Simulation summary

SnTiGe2Te2 (P4mm), +2.4% uniaxial strain along [001] | HSE | DOS within ~0.2 eV of E_F 0.339 states/eV per atom | strain energy 2.708 meV/atom | uniaxial normal stress (compression negative) 1.386 GPa
Zn2ScIn3O8 (R-3m) | LDA | average volume per atom 12.2 Å³/atom
Pb5S2Se3 (R-3m) | GGA-PBEsol | bulk modulus 56 GPa
PbTi₄O₉ (C2, No. 5) | r2SCAN+rVV10 | average volume per atom 13.5 Å³/atom